Computed values

compound, symmetry, case, method, result
MnTe, "Cmc2₁, #36", under uniaxial strain of +0.8% in the [100] direction, optB88-vdW+U, magnetic moment per atom 0.0 Bohr magnetons per atom
ordered CdS₀.₂₅Se₀.₇₅, "Pm, #6", -, HSE06, "length of lattice vector a 7.010 Å; b 4.301 Å; c 7.454 Å; density 5.310 g/cm^3; average nearest-neighbor distance 2.605 Å; ∠(a, c) of the conventional cell 90.02 °"
H4PbNCl3, R3, at 12 GPa, HSE06, calculated bandgap energy 4.2 eV
La₂Ni₈PtSi, "Immm, #71", -, HSE06, electronic density of states near the Fermi level (within about 0.4 eV) 0.438 states/eV per atom